{"formula": "GeSe₂ glass", "case": "one CO molecule, energetically preferred site in one glass model, centered 3.2 Å from the nearest atom of the unperturbed network, closest approach C–Se at 3.22 Å", "xc": "r2SCAN on r2SCAN+rVV10 geometries", "remark": "not checked against measurements; a learned potential made the glass", "solution energy (from the free gas, negative if bound) [eV]": 0.03}
{"formula": "gaseous Te(NEtMe)2⁻", "case": "doublet, anion of: bis(ethylmethylamido)tellurium", "xc": "ωB97X-D3(BJ)", "zero-point energy [eV]": 5.927}
{"formula": "clean Co(0001) surface", "case": "surface Co atom (bonded to 9 Co, and to 2 C and Mo of the adsorbate; 0.3 Å above the adsorbate-free surface's top heavy atom) beside intact adsorbed Mo(C6H6)2, adsorbed at an areal density of 1.19/nm²", "xc": "r2SCAN ΔSCF on r2SCAN+rVV10 geometries", "remark": "its lab check passed, but had no case like this; partly dissociated, with a bond stretched by over 18%; its calibration, in a metal, may not carry over; about the mean of a spin-split line", "core-level Co 2p3/2 binding energy (from the Fermi level, calibrated to one measured line) [eV]": 778.32}
{"formula": "amorphous In-Ga mixed oxide with a molar In-to-Ga ratio of 3:1", "case": "O atom (bonded to 1 In and 1 Ga at 1.80 to 2.07 Å), quenched structure 8, no defects", "xc": "LAK on r2SCAN geometries", "remark": "such values missed their lab check; a learned potential made the glass", "quadrupole coupling C_Q of ¹⁷O [MHz]": -5.33}
{"formula": "β-phase Si₃N₄ (0001) surface functionalized with OH at 6.0 groups/nm² and NH at 6.0 groups/nm²", "case": "etch step (*N)2SiF2 + HF(g) + H2O(g) → (*N)SiF3 + *NH + H2O(g) (HF breaking the Si-N back bond, with H2O as the proton's relay; once the site has reacted with 1 HF; the site also has a dative bond to *NH2), simulation cell of 1.50 nm²", "xc": "rev-vdW-DF2//r2SCAN+rVV10", "remark": "not checked against measurements; a better way to the gas may need less; the surface is metastable, as it has a lower form", "desorption energy of the gaseous product [eV]": 0.46}
{"formula": "cubic InP", "sg": "No. 216", "case": "substitutional beryllium on the indium site next to substitutional magnesium on the indium site, charge 0, atom: P with 1 Be at 2.21 Å, 1 P at 2.26 Å and 2 In at 2.62 Å, 2.2 Å from the defect", "xc": "DFT-r2SCAN", "Bader charge of P (ground state) [e]": -0.80, "change in the Bader charge of P (from the perfect crystal) [e]": 0.02}
{"formula": "a-ZrO₂/a-Al₂O₃ interface with a nearby oxygen vacancy", "case": "5.2 Å into the amorphous Al2O3 from interface 1, total charge 0, reaction: the O vacancy + H2 → 2 H on its cations", "xc": "HISS", "remark": "one path at one site in one model; not checked against measurements", "forward barrier [eV]": 0.57, "reverse barrier [eV]": 2.38, "reaction energy (final less initial state) [eV]": -1.81}
{"formula": "vacancy-compensated Lu-doped ZrO₂ in the antipolar Pbca structure, 6.25% Lu on cation sites, 1.56% V_O on O sites", "case": "εxx = εyy = 0% referred to the polar phase's (111) plane, this phase's own lowest-energy orientation, one SQS realization, Zr₃₀Lu₂O₆₃", "xc": "DFT-r2SCAN", "remark": "not checked against measurements", "shortest edge of the pseudocubic cell [Å]": 5.061, "middle edge of the pseudocubic cell [Å]": 5.126, "longest edge of the pseudocubic cell [Å]": 5.276}